Q: What does hybrid DFT (HSE06) give for the (001) facet of cubic SrSi2 (strontium disilicide) in P4332 (8.2 Å thick film)?
A: The work function Φ is 3.54 eV.

Q: What does DFT (LDA) give for cubic HfP (hafnium phosphide) in Fm-3m?
A: The calculated E_g is 0.00 eV.